Calculations on the point defect Ru_i in zirconium oxide (ZrO2) [Pca2_1, no. 29] with r2SCAN with HSE06 band edges (remark: a lower state may be missing) yield a ZPL position for hole capture by a center of charge 0 of 3.36 eV, a dFC (hole capture, initial charge state 0) of 0.94 eV, a mean phonon energy Eph for capture of a hole by the 0 charge state of 60 meV, a lower bound on the HR factor for hole capture at charge 0 of 15.6, a classical activation barrier to radiationless hole capture at a centre of charge 0 of 1.55 eV and a 300 K emission peak width (FWHM) for capture of a VBM hole by the 0 charge state of 0.62 eV.
Calculations on a C atom (bonded to 1 O at 1.57 Å and 3 Si at 1.92 to 2.00 Å; 2.0 Å from the defect's centre; 0.8 Å into the 4H-SiC from the interface at the C face (000-1) of 4H-SiC) at interstitial H (charge +1; 0.8 Å into the amorphous SiO2 from the interface at the C face (000-1) of 4H-SiC) in a stack of nitrided 4H-SiC/SiO2 stack with (0001) and (000-1) interfaces with HSE06 ΔSCF (remark: atoms' shifts narrowly missed their lab check; one small model of the interface) yield a change in the same atom's C 1s binding energy on introducing the defect of 0.96 eV.
With HSE06 ΔSCF on r2SCAN+rVV10 geometries, we obtain for a surface Al atom (bonded to 5 O; 1.6 Å below the adsorbate-free surface's top heavy atom) beside reacted MoF6 (split into F4Mo (on Al and O) and 2 × F (on Al)) on bare alpha-Al2O3 (0001) (adsorption density 0.73 nm⁻²) (remark: its lab check passed, but had no case like this; other products may be lower) an aluminum 2p3/2 core-electron binding energy shift (ΔCEBE) from the same level in the substrate of 0.84 eV.
With DFT-r2SCAN, we obtain for the In-Pd pair (In on Cu's site and Pd on Cu's site) in Cu [Fm-3m] (108-site supercell) (remark: this method missed its lab check on indium's pairs in Cu and Ag) a binding energy (most stable structure identified, positive for attraction and negative for repulsion) of 0.088 eV.
Calculations on the reaction TiCl2* → TiCl* + Cl* on Al-terminated Al3Ti(110) with rev-vdW-DF2 (remark: this method puts whole depositions too far uphill) yield a surface reaction energy ΔE, each adsorbate in its own cell of 0.64 eV.
With PBEsol ΔSCF on HSE06 geometries, we obtain for the mean line of the regular O atoms inside the amorphous SiO2 on the channel's upper face in a stack of HfO2/SiO2 gate stack on Si(110) (remark: one small model of the interface) an O 1s peak position in binding energy (zero at the Si VBM, one-point experimental calibration) of 532.32 eV.
Calculations on ScGe [Cmcm] with TASK (remark: not checked against measurements) yield a ρλ along the a axis at constant λ of 49.6 ×10⁻¹⁶ Ω m², a b-axis ρ₀λ figure of merit in the constant-mean-free-path approximation of 30.6 ×10⁻¹⁶ Ω m², a c-axis ρ₀λ figure of merit in the constant-mean-free-path approximation of 7.47 ×10⁻¹⁶ Ω m² and a ρλ averaged over directions at constant λ of 16.1 ×10⁻¹⁶ Ω m².
Calculations on an O atom (bonded to 3 In and 1 Zn; 2.18 Å from the defect) at interstitial H (charge +1; as a hydroxyl; nearest metals Zn at 2.2 Å, Zn at 2.5 Å, In at 2.6 Å, In at 2.7 Å and Ga at 2.9 Å) in amorphous In-Ga-Zn oxide (In:Ga:Zn = 5:1:6) with DFT-r2SCAN (remark: not checked against measurements; a learned potential made the glass; without the cell's charged background, about 0.2 eV higher per unit of positive charge; with the core hole its sign may differ) yield an O 1s binding energy shift in the initial-state approximation, relative to the O mean in the pristine film of 0.02 eV and an initial-state ΔBE(O 1s) vs. the same atom without the defect of 0.15 eV.
With DFT (LDA), we obtain for wurtzite ZnO with Ca on 8.33% of the cation sites ((0001) film at 0% biaxial strain, one quasi-random Zn44Ca4O48 cell) (remark: not checked against measurements) an electromechanical coupling factor kt² of 10.8 %.
Calculations on the reaction O-H* + Hf(NMe2)4 → O-Hf(NMe2)3* + HNMe2 (Hf(NMe2)4 = tetrakis(dimethylamido)hafnium) at a full inhibitor layer of pyrrole (bound by pyrrole + OH* → C4H4N* + H2O; 3.3 per nm²), less one molecule per cell, on amorphous HfO2 with 6.7 OH per nm² (1.19 nm² cell, gas at 10 Pa) with transition-state theory on rev-vdW-DF2//r2SCAN+rVV10 (remark: not checked against measurements; from a constrained structure, not a true saddle; one patch of a glass that a learned potential made; the top may be a constrained point on the way into the layer; with estimated vibrations) yield a log₁₀ of the net reaction rate per surface site (s⁻¹) at 150 °C, side reactions ignored of -1.6, a log₁₀ of the net reaction rate per surface site (s⁻¹) at 250 °C, side reactions ignored of -2.8 and a log₁₀ of the net reaction rate per surface site (s⁻¹) at 350 °C, side reactions ignored of -3.5.
With optB88-vdW//rev-vdW-DF2, we obtain for the surface reaction N2H4(ad) → NH2NH(ad) + H(ad) on ethylbenzene-modified Ru(0001) (1.3 molecules nm⁻²) (1.59 nm² cell, PhEt: ethylbenzene) (remark: the same calculation in rev-vdW-DF2 missed its lab check on clean surfaces' barriers; the clean surface's cell may differ in width) a TS energy shift, covered minus clean surface, gas-referenced of 0.36 eV.
With scalar-relativistic CCSD(T), we obtain for an isolated pair of neutral V and Zr atoms (lowest electronic state found, relative to the separate atoms) (remark: not checked against measurements) an E_int at R = 0.9 Å of 178.9 eV, an E_int at R = 1 Å of 108.6 eV, an E_int at R = 1.1 Å of 65.37 eV, an E_int at R = 1.2 Å of 38.90 eV, an E_int at R = 1.3 Å of 22.32 eV and an E_int at R = 1.4 Å of 11.96 eV.
With optB88-vdW//rev-vdW-DF2, we obtain for the reaction MoO2(NH)* → MoO2N* + H* on Mo/N-terminated β-Mo2N(001) (remark: the same calculation in rev-vdW-DF2 missed its lab check) an intrinsic activation energy of the surface step, from the adsorbed reactant of 1.29 eV.
With transition-state theory on HSE06-D3(BJ)//r2SCAN+rVV10, we obtain for bis(ethylcyclopentadienyl)ruthenium adsorbed on a full inhibitor layer of pivalic acid (bound by tBuCOOH + OH* → C5H9O2* + H2O; 0.7 per nm²) on methylated amorphous SiO2 (a model of SiOCH), with 2.8 Si-CH3 and 1.4 OH per nm² (1.45 nm² cell) (remark: not checked against measurements; one patch of a glass that a learned potential made; the slab may have a lower form; with estimated vibrations) an Arrhenius Ea for molecular desorption at 250 °C of 0.73 eV, a log10 of the first-order rate constant for molecular desorption in s⁻¹ at 150 °C of 9.6, a log10 of the first-order rate constant for molecular desorption in s⁻¹ at 250 °C of 11.2 and a log10 of the first-order rate constant for molecular desorption in s⁻¹ at 350 °C of 12.3.
With B3LYP-D4/C-PCM with no outer waters, we obtain for In(OH)4⁻ (aq) (singlet with a tetrahedral ligand arrangement) a length of the shortest In–OH bond of 2.077 Å and a longest In–OH bond of 2.085 Å.
With ωB97X-D3(BJ), we obtain for gaseous RuH(CH3O)(CO)3 a net dipole moment of 0.65 D.